Calculated properties

## Nb2MgO6 (space group Pbcn), gap: G0W0
the Bethe-Salpeter equation (on r²SCAN's bands) results
S_1 exciton binding energy (BSE): 0.881 eV
energy of the first bright exciton relative to the lowest singlet exciton: 18 meV
energy difference ΔE between the first non-dark singlet state and the lowest singlet state: 18 meV
total oscillator strength of the lowest bright exciton: 0.16 per nm³
oscillator strength of the first bright exciton along its strongest polarization direction: 0.5 per nm³
exciton singlet–triplet splitting: 291.6 meV